{"formula": "InZr3N4", "sg": "Pm-3m", "xc": "r2SCAN", "modulus of rigidity [GPa]": 117, "Young's modulus (Y) [GPa]": 300}